Calculated properties

Within PBEsol, cubic SnSi2 (space group Fm-3m, no. 225) is found to have a ρ_calc of 4.292 g cm⁻³, a mean NN distance of 2.801 Å, a cell length a of 6.468 Å and a closest interatomic contact involving tin of 2.801 Å.
Within PBEsol, cubic CaSrTi2O6 (space group Fm-3m, no. 225) is found to have a ρ_calc of 4.583 g cm⁻³, a mean NN distance of 2.094 Å, a cell length a of 7.736 Å and an average distance from the Ca site to its 12 nearest neighbors of 2.735 Å.
Within PBEsol, cubic Cs2PbGeI6 (space group Fm-3m, no. 225) (+2% biaxial strain in the (001) plane) is found to have a ρ_calc of 4.756 g cm⁻³, a mean NN distance of 3.233 Å, a shortest I nearest-neighbour distance of 2.904 Å, a largest I–ligand distance in the first coordination shell of 3.185 Å and an ε_⊥ (normal to the (001) plane) of -0.481 %.
cubic Mn2FeSi (space group Fm-3m, no. 225) was studied in PBE (remark: not the ground state), where its ρ_calc equals 7.340 g cm⁻³, its mean NN distance equals 2.424 Å, its cell length a equals 5.598 Å and its average distance from the Mn site to its 8 nearest neighbors equals 2.424 Å.
Within r2SCAN, tetragonal ThNi2Ge2 (space group P4/nmm, no. 129) is found to have a ρ_calc of 9.908 g cm⁻³, a mean NN distance of 2.541 Å, a cell length a of 4.167 Å, a lattice parameter c of 9.550 Å and a d_avg (Ni site to first-shell neighbours) of 2.399 Å.
Experimentally, Ti3AlC (Pm-3m) has a = 4.16 Å (perovskite). Within PBEsol, P-Ti3AlC is found to have a ρ_calc of 4.268 g cm⁻³, a mean NN distance of 2.242 Å, a cell length a of 4.142 Å and an average distance from the Ti site to its 2 nearest neighbors of 2.071 Å.
Within rVV10, monoclinic GePtS2Se2 (space group P2/m, no. 10) is found to have a ρ_calc of 6.337 g cm⁻³, a mean NN distance of 2.483 Å, a cell length a of 5.548 Å, a b-axis length of 3.670 Å, a lattice parameter c of 6.303 Å and a β angle of the conventional unit cell of 90.30 deg.
GaAlAs2 (space group P3m1) was studied in PBE, where its ρ_calc equals 4.326 g cm⁻³, its mean NN distance equals 2.483 Å, its cell length a equals 4.049 Å, its lattice parameter c equals 6.664 Å and its average distance from the As site to its 4 nearest neighbors equals 2.486 Å.
Experiment gives NiSi (B31 (MnP type), Pnma) a density of 5.86 g/cm³. Within PBE, B2 NiSi (space group Pm-3m, no. 221) is found to have a ρ_calc of 6.303 g cm⁻³, a mean NN distance of 2.458 Å, a cell length a of 2.838 Å and a closest interatomic contact involving nickel of 2.458 Å.
GaAl3O6 (space group R-3) was studied in PBE, where its ρ_calc equals 4.521 g cm⁻³, its mean NN distance equals 1.883 Å, its cell length a equals 4.868 Å and its lattice parameter c equals 26.49 Å.
Within PBE, tetragonal LiPbTiH6 (space group P4/nmm, no. 129) is found to have a ρ_calc of 4.228 g cm⁻³, a mean NN distance of 1.899 Å, a cell length a of 5.253 Å and a lattice parameter c of 7.629 Å.
Within PBEsol, MnFe2Pd3 (space group Pmmm) is found to have a ρ_calc of 9.887 g cm⁻³, a mean NN distance of 2.627 Å, a cell length a of 2.733 Å, a b-axis length of 3.675 Å, a lattice parameter c of 8.125 Å and an average distance from the Pd site to its 12 nearest neighbors of 2.681 Å.